compound & space group & method & remark & result \\
\hline
cubic LaYMg$_{4}$ & F$\bar{4}$3m & r²SCAN & - & field gradient Vzz (La) 0.00 ×10²¹ V/m²; field gradient Vzz (Y) 0.00 ×10²¹ V/m²; field gradient Vzz (Mg) 0.63 ×10²¹ V/m²; field gradient's asymmetry (Mg) 0.00; quadrupole coupling size (Mg) 3.03 MHz; highest NQR line (Mg) 0.908 MHz \\
triclinic Na$_{2}$Nb$_{4}$O$_{7}$(SeO$_{3}$)$_{4}$ & P$\bar{1}$ & r²SCAN & - & electrons per atom (filled shells, Nb 4d) 2.5; band centre from the valence band top (filled shells, Nb 4d) -3.70 eV; electrons per atom (filled shells, Se 4p) 2.1; band centre from the valence band top (filled shells, Se 4p) -4.84 eV; electrons per atom (filled shells, O 2p) 4.9; band centre from the valence band top (filled shells, O 2p) -2.53 eV \\
monoclinic Rb$_{2}$PaI$_{4}$Br$_{2}$ & C2/m & HSE & - & computed least direct gap 3.27 eV \\
orthorhombic SrYAl$_{3}$O$_{7}$ & Cmm2 & r²SCAN & - & shear modulus 58.7 GPa; Young's modulus 151 GPa; Poisson ratio 0.29; density 3.96 g/cm³; hydrostatic bulk modulus 118 GPa; universal anisotropy index 0.49 \\
tetragonal Sc$_{2}$Te & I4/mmm & r²SCAN & - & volume 23 Å³/atom \\
tetragonal KNaCeBr$_{6}$ & P4$_{2}$nm & HSE & - & computed least direct gap 2.32 eV; computed band gap with spin-orbit coupling 2.23 eV \\
Ta3Mn4Al & P4/mmm & r²SCAN & metallic, and in good metals electrons carry most of the heat & bulk over shear modulus 1.80; longitudinal sound speed 5.20 km/s; transverse sound speed 2.94 km/s; mean sound speed 3.27 km/s; Debye temperature 399 K; minimum lattice thermal conductivity 1.0 W/(m K) \\
tetragonal YRu$_{2}$IrB & P4/mmm & r²SCAN & - & volume 15 Å³/atom \\
monoclinic GaZr$_{2}$Te$_{4}$ & C2/m & r²SCAN+rVV10 & - & mean interband ε2 from 800 to 2500 nm 10 \\
HfPd3Ga2 & P-3m1 & r²SCAN & - & reflectance (450 nm) 40 %; reflectance (550 nm) 46 %; reflectance (633 nm) 48 %; reflectance (650 nm) 50 % \\
Sr8Cu3In4N5 & Immm & r²SCAN & - & interband ε2 (0.5 eV) 2.1; interband ε2 (0.75 eV) 1.2; interband ε2 (1 eV) 2.0; interband ε2 (1.25 eV) 3.8; interband ε2 (1.5 eV) 15; interband ε2 (2 eV) 12 \\
monoclinic LiTlSnTe$_{2}$ & C2/m & HSE & - & computed least direct gap 1.29 eV; computed band gap with spin-orbit coupling 0.70 eV; computed least direct gap with spin-orbit coupling 1.10 eV \\
monoclinic AgZnInTe$_{3}$ & Cm & GW (G0W0@r²SCAN) & - & quasiparticle weight at valence top 0.75; quasiparticle weight at conduction bottom 0.78 \\
Rb3Y3PtO8 & R-3m & HSE & - & computed least direct gap 3.35 eV; computed band gap with spin-orbit coupling 3.26 eV; computed least direct gap with spin-orbit coupling 3.26 eV \\
Ti5Bi & P-62m & r²SCAN & - & states at the Fermi level per eV per atom of its element (Ti 3d) 1.05; states at the Fermi level per eV per atom of its element (Bi 6s) 0.015; states at the Fermi level per eV per atom of its element (Bi 6p) 0.17 \\
Pd2CuZn9 & P-1 & r²SCAN & - & nearest neighbours (Pd–Zn) 2.57 Å; nearest neighbours (Cu–Zn) 2.60 Å; nearest neighbours (Zn–Zn) 2.60 Å \\